Calculated properties

We ran DFT-r2SCAN on Cu2GaAlO4 (space group P-3m1) and found that its r2SCAN-calculated ε_inf is 5.36.
We ran the Bethe-Salpeter equation for an X-ray absorption spectrum (on r2SCAN's bands) on La4Ti3O12 (space group R-3, No. 148) (remark: at one of O's 2 sites) and found that its BSE absorption cross-section at the first O K-edge peak is 1.07 Mb.
We ran G0W0 from r2SCAN, before the exciton on thortveitite-type In2Ge2O7 (space group C2/m) and found that its calculated G0W0 band gap without excitonic effects is 4.56 eV.
When Cu2CdSnSeS3 (space group Cm) is calculated with HSE06+D3, the calculated smallest direct gap is 1.16 eV, the mass per unit volume is 5.19 g/cm^3 and the energy relative to competing phases is 2 meV atom⁻¹.
When CuZn2BO4 (space group I-42m, No. 121) (window: 50 130) is calculated with DFT-HSE06, the wavenumber of the most intense infrared band in the 50–130 cm⁻¹ region (HSE06) is 74 1/cm, the IIR (strongest line within 50–130 cm⁻¹, HSE06) is 15 km/mol per formula unit, the HSE06 integrated infrared intensity per unit volume over the 50–130 cm⁻¹ region is 0.19 km/mol per Å³, the fraction of the full spectrum's total infrared intensity carried by the strongest line from 50 to 130 cm⁻¹, calculated with HSE06 is 0.00 % and the frequency of the highest optical mode at Γ calculated with the HSE06 hybrid functional, neglecting LO–TO splitting is 886 1/cm.
When BaCuInF7 (space group C2/c, No. 15) is calculated with DFT-HSE06 (remark: without scattering by spins), the κL along a at 300 K (HSE06, BTE) is 1.58 W/(m·K), the lattice thermal conductivity κb at 300 K from HSE06 BTE calculations is 1.34 W/(m·K), the component of the lattice thermal conductivity tensor along c at 300 K (DFT-HSE06, BTE) is 1.48 W/(m·K), the average lattice thermal conductivity without isotope scattering at 300 K from the Boltzmann transport equation using HSE06 is 1.30 W/(m·K) and the lattice contribution to the thermal conductivity at 300 K, maximum over all directions (Boltzmann transport, HSE06) is 1.72 W/(m·K).
When CsInO2 (space group P63/mmc) is calculated with DFT-r2SCAN, the shear elastic modulus is 43 GPa and the Young's modulus is 112 GPa.
When GdI4 (space group C2/m, No. 12) is calculated with DFT-r2SCAN, the formation enthalpy is -1.3 eV atom⁻¹.
When MgB2O4 (space group Pbcn, No. 60) is calculated with DFT-r2SCAN, the B0 is 72 GPa.
We ran DFT-r2SCAN on the (100) surface of La5AlTe4 (space group I4/m, No. 87) and found that its surface energy per unit area is 0.6 J m-2.
We ran r2SCAN+U on BaCu8Mg2V6O26 (space group Pm, No. 6) and found that its calculated Kane energy EP of the lowest direct interband transition is 0.00 eV, its calculated absorption onset offset E_onset − Eg is 0.42 eV, its Δn at 589 nm is 0.386 and its 589 nm refractive index is 2.47.
We ran r2SCAN+rVV10 on the (111) surface of Sc3MgAu4 (space group Im-3m, No. 229) and found that its surface energy per unit area is 1.5 J m-2.
When Magnéli phase V4O7 is calculated with r2SCANh, the maximum magnetic moment on an individual atom is 1.44 Bohr magnetons, the μ0M is 0.63 T and the lowest energy among non-FM spin configurations, referenced to FM is 2 meV per magnetic atom.
We ran PBE0 on Sr12Al14O33 (space group I-4, No. 82) (remark: without LO-TO splitting) and found that its highest Γ-point phonon frequency is 916 1/cm.
When MnP-type IrSi (space group Pnma) is calculated with DFT-r2SCAN, the increase in Raman shift of the highest-energy Raman-allowed mode under a linear compression of 1% is 32.8 1/cm.
We ran DFT-r2SCAN on Y2AuAl (space group Amm2, No. 38) and found that its B0 is 76 GPa.
When CdBe3S4 (space group R3m) is calculated with DFT-r2SCAN, the LTC in the direction of easiest heat flow at 300 K from the phonon Boltzmann equation at the r2SCAN level is 20.20 W/(m·K) and the r2SCAN gain in phonon thermal conductivity at 300 K with all elements monoisotopic is 3.4 %.
In the lab, SrCu2O2 (I41/amd) shows a band gap of 3.2 eV (p-type). When SrCu2O2 (space group I41/amd, No. 141) is calculated with HSEsol, the calculated band gap is 3.1 eV.
When La2Fe2S5 (space group Cmc21) is calculated with DFT-r2SCAN, the shear elastic modulus is 34 GPa and the Young's modulus is 89 GPa.
We ran r2SCAN+U on Ca2Ti3O8 (space group C2/m, No. 12) and found that its V/N is 12 Å^3/atom.
When Mg7Tl2 (space group P-31m) is calculated with DFT-r2SCAN, the formation enthalpy is 0.0 eV atom⁻¹.
We ran DFT-r2SCAN on PdPt2Sb2 (space group R-3m, No. 166) and found that its B0 is 136 GPa.
We ran r2SCAN+rVV10 on Sm6BiO12 (space group R-3, No. 148) and found that its mass per unit volume is 7.68 g/cm^3, its energy relative to competing phases is 17 meV atom⁻¹ and its DOS at EF is 0.41 per eV per atom.
When DyFe2Si2 (space group I4/mmm, No. 139) is calculated with r2SCAN+DMFT at 600 K with a fixed double counting (remark: 4f levels left out), the Eg from paramagnetic DMFT optics is 0.0 eV, the reflectivity at 5000 nm (DMFT) is 84 % and the DMFT solar absorptance of a flat surface is 46.1 %.
When BaTa4O6 (space group P4/mmm, No. 123) is calculated with r2SCANh, the mass per unit volume is 11.17 g/cm^3 and the energy relative to competing phases is 15 meV atom⁻¹.
When AlSiTe (space group R-3m, No. 166) is calculated with r2SCAN+D4, the mass per unit volume is 3.71 g/cm^3 and the energy relative to competing phases is 2 meV atom⁻¹.
In the lab, KNO3 (niter, aragonite type, Pnma) shows a density of 2.105 g/cm³ (299 K, X-ray). We ran rev-vdW-DF2 on KNO3 (space group R3m) and found that its mass per unit volume is 2.23 g/cm^3 and its energy relative to competing phases is -138 meV atom⁻¹.
We ran DFT-r2SCAN on Sr2OTe (space group P4/nmm, No. 129) and found that its LTC in the direction of easiest heat flow at 300 K from the phonon Boltzmann equation at the r2SCAN level is 4.43 W/(m·K).
We ran DFT-r2SCAN on Ba3Sn5 (space group Cmcm, No. 63) and found that its magnetic moment is 0.0 μB/atom.
When YbF2 (space group Fm-3m) is calculated with DFT-HSE06, the calculated smallest direct gap is 2.02 eV.
When Sc6Ni2Cd (space group Immm, No. 71) (wavelength: 267, thickness: 10) is calculated with r2SCAN, for the best-conducting or the mean polarisation (remark: above a zero of ε1 at 0.54 eV that is too damped to count), the lowest plasmon energy ħω_p (highest-conductivity or averaged polarization) is 13.01 eV.
We ran DFT-r2SCAN on Cu2Al2TeS3 (space group C2, No. 5) and found that its shear elastic modulus is 35 GPa and its Young's modulus is 91 GPa.